First-principles data

DFT (r2SCAN) gives monoclinic TaSi3C2Ge2 [Pm, No. 6] a mean distance between the tantalum site and the 3 closest atoms of 2.104 Å.